Simulation summary

Ta3Ti on amorphous Al2O3 by r2SCAN (remark: a learned potential made the glass) -> work function Φ of the detached electrode 3.649 eV, work of adhesion W$_{ad}$ for rigid separation 3.473 J/m²